Simulation summary

LiYSb2 (P4/nmm), element: Sb
functional: r²SCAN, with a core hole
average Sb 3d5/2 core-electron binding energy (CEBE) in the core-hole approach: 527.06 eV
maximum Sb 3d5/2 BE difference between sites: 1.04 eV